According to HSE06, a gold atom occupying a zirconium lattice site in m-ZrO₂ (charge 0, spin 1/2, about C1 symmetry, nucleus: Au with 4 O at 1.94 to 2.01 Å, part of the defect, 3.03 Å from the atom with the most spin) (remark: transition-metal guests' couplings missed their lab check; this charge is never the stable one) has a ¹⁹⁷Au principal hyperfine coupling constant of smallest magnitude of 0.49 MHz, an intermediate-magnitude principal value of the ¹⁹⁷Au hyperfine tensor of 0.79 MHz, an A(¹⁹⁷Au) principal value (largest in magnitude) of 1.98 MHz and a core-polarization contribution to the isotropic ¹⁹⁷Au hyperfine coupling of -1.68 MHz.